Simulation summary

[CHGNet 0.3.0 (machine-learned potential)] Cs (P63/mmc), (0001) surface, 13.2 Å film: surface energy = 0.0 J/m2
[AM05] tetragonal ordered Rb0.5K0.5Cl (P4/mmm, tetragonal), point defect Cu(K), 1 in 8: substitution energy = 4.2 eV
[PBE] rhombohedral ordered In0.6Ga0.4P0.8As0.2 (11-20) surface (R3m, rhombohedral), 6.2 Å film: surface energy = 0.6 J/m2
[r²SCAN] cubic CdO (cadmium(II) oxide) (F-43m, cubic), (110) face, 3.6 Å film: ionization energy = 5.9 eV
[PBE] tetragonal Fe5Rh4Co (P4/m, tetragonal) (remark: doubtful: the average over energy may be far from the value at the Fermi level itself, and can even change the other way): density of states within about 0.4 eV of the Fermi level = 0.938 states/eV per atom, spin polarisation near the Fermi level = -59.49 %
[HSE06@PBE] LiNbO3-type ZnGeO3 (R3c): calculated band gap = 3.5 eV
[r²SCAN] monoclinic Ta3Ge5Si (C2, monoclinic): density of states within about 0.4 eV of the Fermi level = 0.297 states/eV per atom
[WC] PtCu4, thin film exposing the (001) face, about 13 Å thick ({110} on the underlying cubic axes): density of states within about 0.2 eV of the Fermi level = 0.369 states/eV per atom